{"compound": "a-InGaZnO4 (cooling rate 3 K/ps)", "system": "O atom (bonded to 2 In and 1 Ga; 3.78 Å from the defect) at interstitial H (charge -1; as H on metal; nearest metals Ga at 1.7 Å, Zn at 1.8 Å, Ga at 2.5 Å, In at 2.9 Å and In at 3.2 Å)", "method": "HSE06 on r2SCAN geometries", "remark": "such values missed their lab check; a learned potential made the glass; usually not the lowest form at this charge", "quadrupole coupling C_Q of ¹⁷O [MHz]": 5.60}